Pd2SeTe in P-6m2, hexagonal, (0001)-plane biaxial strain: +2%; PBE; D(E) averaged from about 0.2 eV below to about 0.2 eV above E_F 0.586 states/eV per atom; ΔE vs. the undeformed cell 7.671 meV atom⁻¹; mean in-plane stress σ_∥ (positive = tensile) 2.930 GPa
Ni2PtFe in P-6m2, hexagonal; AM05; magnetic moment 1.06 μB per atom